DFT results

Q: What does r²SCAN give for Cr2MoO7 (Cm, No. 8)?
A: The formation energy is -2.02 eV/atom.

Q: What does r²SCAN+rVV10 give for Pa2PbTe (Fm-3m, No. 225)?
A: The density is 12.01 g/cm³ and the cohesive energy is 5.21 eV/atom.

Task: estimate the r²SCAN+U result for CuCd4O5 (C2/m, No. 12) (remark: the magnetic order is undecided).
Answer: largest atomic moment 0.66 μB, magnetisation 0.09 T and lead of parallel spins over the best other order 0.0 meV per magnetic atom

Q: What does HSE06, with r²SCAN's spin-orbit correction and a shift set by hand give for Ba2Sr2BiSbTe (P212121, No. 19) (light: sun, lifetime: 1, gap: HSE06, bands: semilocal, shift: 0.4) (remark: with an input set by hand)?
A: The computed band gap in the cell is 1.81 eV.